We ran rev-vdW-DF2 on an ordered monolayer of the thiol C2H6S (R-SH → RS* + ½ H2, R = ethyl) on bare Ag(111) (5.56 molecules per nm², 2 per cell) (remark: not checked against measurements) and found that its Φ_bare is 4.77 eV.
When an ordered monolayer of the carboxylic acid C9H18O2 (R-COOH → RCOO* + ½ H2, R = octyl) on bare Cu(111) substrate (packing density 3.64 molecules/nm², 1 per supercell) is calculated with optB88-vdW on rev-vdW-DF2 geometries (remark: not checked against measurements; noisy by about 0.05 eV), the Φ_bare is 5.08 eV.